Simulation summary

a-InGaZnO4 cooled at a rate of 270 × 10¹² K/s, O atom (bonded to 3 In and 1 Ga; 2.68 Å from the defect) at an O vacancy holding one H (charge -1; as H on metal; the missing O was bonded to 2 In, 1 Ga and 1 Zn; nearest metals In at 1.9 Å, Ga at 1.9 Å, Zn at 2.0 Å, In at 2.7 Å and Ga at 3.6 Å)
functional: r²SCAN
remark: not checked against measurements; a learned potential made the glass; it may ionize in a larger cell; metals trap two of the electrons, and in HSE06 such forms are almost never as stable as charge +1; without the cell's charged background, about 0.2 eV higher per unit of positive charge; with the core hole its sign may differ
initial-state ΔBE(O 1s) vs. the O mean in the defect-free film: -0.07 eV
initial-state oxygen 1s core-electron binding energy minus that of the same atom without the defect: -0.14 eV